DFT results

Ni6HfGe4 (No. 187), Cu incorporated on the Ni sublattice (CuNi) (11-fold site), 1-in-18 replacement; GGA-PBEsol; density of states within about 0.4 eV of the Fermi level 0.494 states/eV per atom